DFT results

Within PBEsol, the (110) face of Li₂O (lithium oxide) in Fm-3m (14.6 Å film) is found to have an IP of 4.93 eV.
Within HISS, a neutral Ta vacancy in TaV2Ru in F-43m (32-atom cell) is found to have a density of states N(E) averaged over approximately EF ± 0.4 eV of 0.554 states/eV per atom.
Within r2SCAN+SOC, MgLaSb2 in P4/nmm is found to have a density of states N(E) averaged over approximately EF ± 0.4 eV of 0.429 states/eV per atom.
A neutral V_Ge center in TiRuFeGe (titanium ruthenium iron germanide) in F-43m (32-atom cell) was studied in LDA (remark: doubtful: the moment doesn't fit the electron count, so bands are partly filled on this k-mesh), where its M_tot per cell equals 2.755 Bohr magnetons and its maximum site-projected spin moment equals 0.635 Bohr magnetons.
Sn substituting for Ga in La2Ni3Ga2 in P21/m (1 in 8) was studied in LDA, where its density of states N(E) averaged over approximately EF ± 0.4 eV equals 0.678 states/eV per atom.
Fr₂CuF₆ (francium copper fluoride) in Fm-3m was studied in r2SCAN+rVV10 (remark: doubtful: the cells may differ in a second way, such as a distortion that only some of them made, so their differences needn't come from the stated change), where its density of states N(E) averaged over approximately EF ± 0.4 eV equals 0.312 states/eV per atom.
A N_S center (site 5 of 8) in Mg₃Zn₅S₈ (magnesium zinc sulfide) in P3m1 (1 in 24) was studied in PBEsol (remark: doubtful), where its M_tot per cell equals 0.421 Bohr magnetons and its maximum site-projected spin moment equals 0.200 Bohr magnetons.
A (100) film of Hf-Co-In compound Hf₂Co₂In (about 7 Å thick (on the ordered crystal's own axes), with Mn for the outermost Co) was studied in PBEsol, where its magnetization M equals 0.69 μB per atom.
Within PBEsol, a neutral Hᵢ center in AuCa₂O₂Br in R-3m (24-atom cell, from the pure elements) is found to have an E_form of 0.94 eV.
Within HSE06, the (110) face of KSrRhH₆ (potassium strontium rhodium hydride) in F-43m (8.1 Å film) is found to have an IP of 5.87 eV.
The (110) surface of MgZrPdCu in F-43m (9.1 Å film) was studied in HSE06, where its density of states N(E) averaged over approximately EF ± 0.2 eV equals 0.603 states/eV per atom.
The (010) face of HgIn₂PbCl₄ (mercury indium lead chloride) in C2/m (6.5 Å film) was studied in PET-OMat-S (machine-learned potential), where its surface energy σ equals 0.17 J m-2.